* the aqueous cleavage of the Si-Cl bond of SiH3-Cl by water (helped by HF), 3 further explicit waters, etchant at 1 mol/L, associative path: DLPNO-CCSD(T)/CBS//B3LYP-D4 plus ωB97M-V/SMD solvation (remark: this method missed its lab check; the change with temperature is unreliable) log10(k<sub>Eyring</sub>/s⁻¹) per bond at 80 °C with 1 mol/L etchant 4.8
* HCl attack in aqueous solution that breaks the Si–Si bond of the silicon model compound SiH<sub>3</sub>-SiH<sub>3</sub>, 3 additional explicit water molecules, 1 M preassociated etchant, direct pathway without adduct formation: DLPNO-CCSD(T)/CBS//B3LYP-D4 plus ωB97M-V/SMD solvation (remark: this method missed its lab check; the change with temperature is unreliable) log₁₀(k<sub>TST</sub>/s⁻¹) per bond (80 °C, [preassociated etchant] = 1 M) -8.5
* oxidation by H<sub>2</sub>O<sub>2</sub>(aq) combined with F⁻ of the germanium-silicon bond in the GeH<sub>2</sub>(SiH<sub>3</sub>)-SiH<sub>3</sub> cluster used to model SiGe, stepwise oxidation mechanism, with 3 additional explicit waters, etchant as a preformed complex at 1 M: PBE0-D3(BJ)/SMD//B3LYP-D4 (remark: this method missed its lab check; the change with temperature is unreliable; ωB97M-V's barriers for Ge and SiGe are far above those from measured etch rates) log₁₀(k<sub>TST</sub>/s⁻¹) per bond (80 °C, [preassociated etchant] = 1 M) -2.6
* breaking of the Sn-O bond in a cluster model of SnO<sub>2</sub>, Sn(OH)<sub>3</sub>-OSn(OH)<sub>3</sub>, on reaction with F⁻ in the aqueous phase, no further explicit waters, etchant at 1 mol/L, a path on which the metal first binds the new group: LC-ωPBE-D3(BJ)/SMD//B3LYP-D4 (remark: this method missed its lab check; the change with temperature is unreliable; the metal has fewer neighbors than in many solids, so may react far more easily than its film; the metal may hold too few waters; with so few waters the separated reactants lie too high, so the etchant seems too reactive; ωB97M-V's barriers on metals are below measured ones; forms with a further bridge, which can be much lower, were left out) log10(k<sub>Eyring</sub>/s⁻¹) per bond at 80 °C with 1 mol/L etchant -3.7